[PET-OMAD-S (machine-learned potential)] InPS₄ (I4̄, No. 82), Sn_P, 1 in 5: substitution energy = 0.9 eV
[PBEsol] FeCrTe₂ (P3̄m1, No. 164): net magnetic moment = 1.0 μB/atom
[PBE] MgZn2S2Se (P3m1), neutral Mg vacancy, 24-atom cell, from the pure elements: formation energy = 5.2 eV
[RPBE] tetragonal germanium dioxide, (100) surface, 8.9 Å film: theoretical smallest direct gap = 1.863 eV; vs experiment: bulk GeO2 (rutile, P42/mnm): band gap = 4.68 eV